DFT results

PBEsol run on CdMg (P-6m2) finished: near-Fermi-level density of states (DOS, window half-width ≈ 0.2 eV) = 0.306 states/eV per atom, Fermi-surface average of v_F = 11.09 10⁵ m/s
PBE run on OsCu3 (P4/mmm), on the lattice of FeCu3 finished: near-Fermi-level density of states (DOS, window half-width ≈ 0.2 eV) = 0.715 states/eV per atom, Fermi-surface average of v_F = 5.005 10⁵ m/s